Simulation summary

Compound & Symmetry & Case & Functional & Remark & Result \\
\hline
Rb2Pb2AsBi & P3m1 & - & WC & - & enthalpy of formation -0.3 eV per atom \\
AlBGa$_{2}$P$_{3}$Sb & P3m1 & m/n superlattice, m = 2, n = 2 & DFT-r2SCAN & - & enthalpy of formation -0.1 eV per atom \\
MgCdScN & P2/m & 1 + 1 superlattice & DFT-r2SCAN & - & cell volume per atom 18 Å^3/atom \\
BCSi$_{2}$Zr$_{6}$ & C2/m & m/n superlattice, m = 1, n = 1 & DFT-PBEsol & - & enthalpy of formation -0.8 eV per atom \\
intermetallic Co$_{2}$Ni$_{3}$Pt$_{3}$Al$_{4}$ & Pc & m/n superlattice, m = 2, n = 2 & EAM (force field) & doubtful: it relaxed to a cell whose proportions differ from the given one's by over 8% & cell volume per atom 13 Å^3/atom \\
intermetallic LaAg$_{2}$Pb$_{2}$ & I4/mmm & - & DFT-HSE06 & - & electronic density of states near the Fermi level (within about 0.4 eV) 0.255 states/eV per atom \\
LaV2Si2C & P4/mmm & - & OFR2 & - & calculated VBM–CBM gap 0.0 eV \\
titanium cobalt germanide TiCoGe & Pnma & - & DFT (LDA) & - & calculated VBM–CBM gap 0.0 eV \\